Simulation summary

Sn(110) grown on FeNi(101)
functional: r2SCAN+rVV10
work of separation: 2.63 J/m²
shortest distance across: 2.42 Å
contact potential: -0.661 eV

Pm-3m Ba3SnO(110) on Fm-3m TiN(100)
functional: r2SCAN+rVV10
work of separation: 0.580 J/m²
shortest distance across: 2.82 Å
contact potential: -0.981 eV

Cu(110) grown on Rb2TeCl6(111), fit 3
functional: r2SCAN+rVV10
remark: this method failed a lab check: work of separation
work of separation: 0.978 J/m²

Cu(111) grown on NiTiO3(0001)
functional: r2SCAN+rVV10
remark: this method failed a lab check: work of separation
work of separation: 1.25 J/m²

TaRu(110) grown on CuAl2(110), fit 2
functional: r2SCAN+rVV10
work of separation: 3.72 J/m²
shortest distance across: 2.48 Å
contact potential: 0.138 eV

ZrN(100) grown on TiN(100), fit 2
functional: r2SCAN+rVV10
work of separation: 1.25 J/m²
shortest distance across: 2.41 Å
contact potential: -0.728 eV

Pt(001)/baddeleyite-type HfO2(111) interface
functional: r2SCAN+rVV10
remark: this method failed a lab check: a work of adhesion's change between two substrates
work of separation: 1.34 J/m²
work of adhesion (at most twice the metal's surface energy): 1.34 J/m²
contact angle: 118 degrees

MgSe(100) grown on PbZrO3(001)
functional: r2SCAN+rVV10
work of separation: 0.817 J/m²
shortest distance across: 2.04 Å
interface dipole: 0.990 eV